Calculated properties

## cesium gallium selenide CsGaSe2 (No. 15)
DFT-LDA results
formation energy: -0.97 eV/atom

## cesium gold bromide Cs3Au2Br (No. 71)
vdW-DF3-opt1 results
formation energy: -0.85 eV/atom

## SrZrF6 (Fm-3m)
DFT (PBEsol) results
formation energy: -3.85 eV/atom

## TiFeIrIn intermetallic (No. 216)
SCAN results
formation energy: -0.43 eV/atom

## In3Al2P4Sb (No. 160)
PET-MAD-S 1.6 (machine-learned potential) results
formation energy: -0.39 eV/atom

## calcium cadmium silver sulfide CaCdAg4S4 (No. 12)
DFT (PBEsol) results
formation energy: -0.54 eV/atom

## InGaAlN3 (P63mc)
PET-OMat-S (machine-learned potential) results
formation energy: -0.56 eV/atom

## MgScGa2 intermetallic (No. 123)
MACE-MPA-0 (machine-learned potential) results
formation energy: -0.46 eV/atom

## rubidium cadmium zinc fluoride Rb2CdZnF6 (No. 225)
DFT (PBEsol) results
formation energy: -2.49 eV/atom

## Mg4HgSe2Te3 (No. 44)
AM05 results
formation energy: -0.82 eV/atom

## LaSeCl (Pnma)
DFT (PBEsol) results
formation energy: -2.26 eV/atom

## barium magnesium copper arsenide BaMgCuAs2 (No. 119)
OFR2 results
formation energy: -0.76 eV/atom

## beryllium cadmium zinc selenide BeCd2ZnSe4 (No. 160)
r2SCAN+D3(BJ) results
remark: doubtful: it includes the strain energy of another functional's geometry
formation energy: -0.72 eV/atom

## LuPb intermetallic (No. 63)
HSE06 hybrid DFT results
formation energy: -0.48 eV/atom

## lanthanum platinum oxide La4Pt3O8 (No. 139)
DFT-LDA results
remark: doubtful: it includes the strain energy of another functional's geometry
formation energy: -2.50 eV/atom

## scandium aluminum nitride ScAl5N6 (No. 157)
r2SCAN meta-GGA results
formation energy: -1.65 eV/atom

## scandium yttrium oxide ScYO3 (No. 148)
r2SCAN meta-GGA results
formation energy: -3.82 eV/atom

## zirconium titanium boride ZrTi2B2 (No. 139)
RPA@r2SCAN results
remark: doubtful: it includes the strain energy of another functional's geometry
formation energy: -0.47 eV/atom

## hafnium(IV) nitride (Hf3N4) (No. 227)
DFT-LDA results
remark: doubtful: it includes the strain energy of another functional's geometry
formation energy: -2.21 eV/atom

## Bi2Si2O7 (No. 12)
DFT (PBEsol) results
formation energy: -2.14 eV/atom

## AgBS2 (No. 122)
SevenNet-l3i5 (machine-learned potential) results
formation energy: -0.22 eV/atom

## CaBiO2Cl (No. 63)
DFT-LDA results
formation energy: -2.33 eV/atom

## W3In (Pm-3n)
r2SCAN meta-GGA results
formation energy: 0.39 eV/atom

## ScNi4Zn intermetallic (No. 216)
SCAN results
formation energy: -0.40 eV/atom

## Hf2Ta2C3N (No. 47)
HSE06 hybrid DFT results
formation energy: -1.05 eV/atom

## Ru2RhNiAl4 intermetallic (No. 25)
r2SCAN meta-GGA results
formation energy: -0.87 eV/atom

## CuAlSn2O6 (R3)
DFT-LDA results
formation energy: -1.86 eV/atom

## Mo4Ru intermetallic (No. 87)
rev-vdW-DF2 results
remark: doubtful: it includes the strain energy of another functional's geometry
formation energy: 0.10 eV/atom

## Gd4Pd3PtBi4 (P-43m)
DFT (PBEsol) results
formation energy: -0.98 eV/atom

## gold magnesium gallium oxide AuMg2GaO4 (No. 121)
rSCAN results
remark: doubtful: it includes the strain energy of another functional's geometry
formation energy: -1.99 eV/atom

## α-ditungsten carbide (No. 164)
HSE06 hybrid DFT results
remark: doubtful: it includes the strain energy of another functional's geometry
formation energy: 0.05 eV/atom
experiment: formation enthalpy = -26.4 kJ/mol (298 K)

## cesium sodium silver selenide CsNaAg2Se2 (No. 164)
DFT-LDA results
remark: doubtful: it includes the strain energy of another functional's geometry
formation energy: -0.66 eV/atom